Calculated properties

* NbOI₂-type NbOFCl monolayer, Cl/F bridge-ordered, metals dimerized across Cl, relaxed from a polar initial structure: HSE06 on r2SCAN+rVV10 geometries (remark: not checked against measurements; another form is lower than the polar one) in-plane 2D polarization 135 pC/m, effective charge of a metal atom over its polar displacement 9.7 e